Computed values

With HSE06-D3(BJ)//r2SCAN+rVV10 with a CCSD(T) cluster correction, we obtain for the etch step (*O)SiF3 + HF(g) → *OH + SiF4(g) (HF breaking the last Si-O back bond; once the site has reacted with 2 HF) on amorphous SiO2 with a surface F coverage of 4.1 nm⁻² (at the silicon atom originally bound to fluorine at 1.56, 1.57 and 1.57 Å and to oxygen at 1.60 Å, with the 1.60 Å bond being cleaved, 1.45 nm² slab model) (remark: r2SCAN+rVV10 missed its lab check on barriers; one patch of a glass that a learned potential made; one site of one small amorphous model; the surface is metastable, as it has a lower form) an activation barrier (from the adsorbed state) of 1.30 eV, a transition-state energy (relative to the separated reactants) of 0.97 eV and a reverse barrier (from the adsorbed products) of 1.28 eV.
With rev-vdW-DF2//r2SCAN+rVV10, we obtain for the etch step (*N)2(*NH)SiH + HF(g) + H2O(g) → (*N)2SiHF···*NH2 + H2O(g) (HF adding across the Si-N back bond (to *NH), with H2O as the proton's relay) on NH2/NH-terminated β-Si3N4(0001) (6.0 NH2/nm², 6.0 NH/nm²) (simulation box with 1.50 nm² in-plane area) (remark: r2SCAN+rVV10 missed its lab check on barriers) an activation barrier (from the adsorbed state) of 1.03 eV and an overall barrier (largest rise from any state to a later one, desorption included) of 1.29 eV.
With ωB97M-V//r2SCAN+rVV10, we obtain for the reaction Ge-H* + ZnEt2 → Ge-Et* + ZnHEt (ligand's swap with surface hydrogen) on Ge(100)-(2×1), with one H on each dimer atom (1.28 nm² cell) (remark: not checked against measurements) an activation barrier (from the adsorbed state) of 1.68 eV, a transition-state energy (relative to the separated reactants) of 1.07 eV, a reverse barrier (from the adsorbed products) of 1.84 eV and an overall barrier (largest rise from any state to a later one, desorption included) of 1.68 eV.